Simulation summary

compound & system & functional & remark & bond length O-Si [Å] & bond length O-Si (to the adsorbate) [Å] \\
\hline
amorphous SiO$_{2}$ surface with OH at an areal density of 4.1 nm⁻² & surface O atom (bonded to Si, and to Si of the adsorbate; 0.3 Å below the adsorbate-free surface's top heavy atom; one of 2 alike) beside the adsorbed product of the step O-H* + O-SiF3* → (O)2SiF2* + HF (earlier: SiF4 binds at O-H and loses F as HF), coverage 0.69 per nm² & r2SCAN+rVV10 & one small patch, and a learned potential made the glass; the surface is metastable, as it has a lower form; the product may have lower forms & 1.63 & 1.61 \\